{"formula": "K2Ni4TeSe3", "sg": "Amm2", "xc": "r²SCAN", "volume [A^3/atom]": 21}